r²SCAN predicts that Ti3Ni3Cd2Si (No. 38) (remark: doubtful: the cell and its end members may not have kept one structure) has an energy of mixing from TiNiCd and TiNiSi in the P-62m structure of -33.76 meV/atom.